Computed values

r2SCAN+rVV10 gives C18H13N5 (space group P-1) a mean Bader atomic volume of carbon of 9.8 Å^3, a mean Bader atomic volume of hydrogen of 6.3 Å^3 and a mean Bader atomic volume of nitrogen of 19.7 Å^3.
r2SCAN+U predicts that LiCr2TaO6 (space group R3) has an effective mass of holes in the a–b plane of 15 m_0 and a m_h* along c of 30 m_0.
r2SCAN+U+rVV10 predicts that KPbMnCl6 (space group C2/c) has a J_s of 0.18 T.
r2SCAN+U predicts that Tl2SrNpF8 (space group Pmmm) has a mean Bader atomic volume of thallium of 29.3 Å^3, a mean Bader atomic volume of strontium of 17.0 Å^3, a mean Bader atomic volume of neptunium of 15.8 Å^3 and a mean Bader atomic volume of fluorine of 15.1 Å^3.
r²SCAN predicts that LaHf2Rh2 (space group I4/mmm) has a DOS(E_F) (with SOC) of 0.84 per eV per atom and a SOC-corrected cohesive energy of 6.00 eV atom⁻¹.
In the lab, SrB4O7 (Pmn21) shows a refractive index of 1.7353 (at 589 nm, middle principal value) and a refractive index of 1.734 (at 589 nm, least principal value). r2SCAN shifted to the HSE06 gap gives SrB4O7 (space group Pmn21) a refractive index along the a axis at 589 nm of 1.72, a refractive index along the b axis at 589 nm of 1.71 and a n_c(589 nm) of 1.72.
r²SCAN gives CrRu2 (space group C2/m) a main component V_zz of the EFG tensor at Cr of -0.72 ×10²¹ V/m², a Cr-site field-gradient asymmetry parameter of 0.98, a Cr quadrupolar coupling magnitude of 2.61 MHz and a highest nuclear quadrupole resonance frequency of chromium of 1.50 MHz.
r²SCAN predicts that Co4Be3B (space group P4/mmm) has an average imaginary part of the interband relative permittivity (800–2500 nm) of 23.
r²SCAN gives Hf2GaC (space group R3m) a 400–700 nm absorption cross section per volume of a sphere in water in the small-particle limit of 16 μm²/μm³ and a 700–1350 nm absorption cross section per volume of a sphere in water in the small-particle limit of 6.7 μm²/μm³.
Measurements on AuIn2 (Fm-3m) find a formation enthalpy of -18 kcal/mol (298.15 K). r²SCAN predicts that AuIn2 (space group C2/m) has an E_f of -0.2 eV atom⁻¹.
r²SCAN gives MnAs4 (space group C2/m) a shortest As–As distance of 2.44 Å and a d_NN(Mn–As) of 2.56 Å.
HSE06 predicts that Cr3(P2O7)2 (space group P-1) has a magnitude of the largest Cr magnetic moment within atomic spheres of 3.24 μB.
r²SCAN gives LaMg11Rh (space group C2/m) a single-crystal elastic constant C44 of 44.2 GPa, a single-crystal elastic constant C55 of 29.2 GPa, a single-crystal elastic constant C66 of 15.7 GPa, a single-crystal elastic constant C15 of 3.2 GPa, a single-crystal elastic constant C25 of -5.1 GPa and a single-crystal elastic constant C35 of -0.1 GPa.
GW (G0W0 from r2SCAN) gives NaSc(BH4)4 (space group Cmcm) a calculated smallest direct gap of 8.59 eV, a Z(VBM) of 0.81 and a quasiparticle weight at the conduction band minimum of 0.80.
r2SCAN+SOC predicts that Ca2Mg2Bi3 (space group C2/m) has a VB spin splitting of 0.00 meV, a valence-band spin-splitting coefficient α of 0.00 eV Å, a spin-orbit-induced spin splitting in the conduction band of 0.00 meV and a conduction-band spin-splitting coefficient α of 0.00 eV Å.
r²SCAN predicts that Ni2IrPdSi2 (space group P4mm) (remark: metallic, and in good metals electrons carry most of the heat) has a Pugh's ductility index (B/G) of 3.01, a longitudinal elastic wave velocity (v_l) of 5.66 km/s, a transverse speed of sound of 2.71 km/s, a v_m of 3.05 km/s, a Θ_D of 393 K and a theoretical minimum κ_L of 1.2 W/m·K.
r²SCAN gives Y2Pd5Cu5 (space group Pmmm) a Drude plasma energy ħΩ_p of 4.56 eV, a root-mean-square Fermi velocity of 6.90 ×10⁵ m/s, a ρλ of 16.8 ×10⁻¹⁶ Ω m², a minimum plasma frequency of 4.18 eV, a highest plasma frequency ω_p in any direction of 4.78 eV and an electrical resistivity times electron mean free path (ρ·λ) for transport along the best axis of 15.7 ×10⁻¹⁶ Ω m².
r2SCAN+rVV10 predicts that RbNaIn2Br6 (space group R3) has an electron eff. mass (ab plane) of 0.52 m_0 and a c-axis electron effective mass of 0.73 m_0.
r2SCAN+rVV10 predicts that Y4GeSbTe2 (space group P2/m) has a shear modulus G of 42.3 GPa, an elastic modulus of 105 GPa, a Poisson's ratio of 0.24, a volumetric mass density of 5.88 g/cm3, a bulk modulus under hydrostatic loading of 66.3 GPa and a universal elastic anisotropy index of 0.87.
r²SCAN predicts that Sr8AgSn2 (space group C2/m) has a ρλ along the worst axis of 149 ×10⁻¹⁶ Ω m² and a transport spin polarisation of 12 %.
r2SCAN+rVV10 gives BaCa3Se4 (space group P4/mmm) an E_f of -2.3 eV atom⁻¹.
r²SCAN predicts that Rh2SnAs (space group P21/m) has a single-crystal elastic constant C44 of 70.9 GPa, a single-crystal elastic constant C55 of 92.4 GPa, a single-crystal elastic constant C66 of 91.5 GPa, a single-crystal elastic constant C15 of 14.8 GPa, a single-crystal elastic constant C25 of 6.4 GPa and a single-crystal elastic constant C35 of -8.7 GPa.
r²SCAN gives LiCa3PtO6 (space group R-3c) a ρλ along the worst axis of 53.2 ×10⁻¹⁶ Ω m² and a transport spin polarisation of -99 %.
r2SCAN+U predicts that SrIn2NpF8 (space group Pmmm) has a Np local moment of 2.62 μB.